First-principles data

crystal	space group	case	method	remark	electron band mass [mₑ]
cubic NaBaHgBi	F4̄3m	-	DFT-HSE06	doubtful	0.43
CdSbO2F	P21/m	+2% uniaxial strain along [010], other dimensions held	rev-vdW-DF2	-	1.16